Computed values

Task: estimate the r2SCAN result for monoclinic C4 Hf1 Mo1 Ti2 in C2/m.
Answer: theoretical density 8.106 g/cc, average nearest-neighbor distance ⟨dNN⟩ 2.176 Å, lattice parameter a 10.33 Å, b-axis length 3.120 Å, c-axis length 5.401 Å and conventional unit cell angle β 100.2 °

Task: estimate the r2SCAN result for trigonal Al2 Cu3 Nb2 Rh1 in P3m1.
Answer: theoretical density 7.591 g/cc, average nearest-neighbor distance ⟨dNN⟩ 2.522 Å, lattice parameter a 4.133 Å, c-axis length 7.885 Å and mean distance between the niobium site and the 14 closest atoms 2.868 Å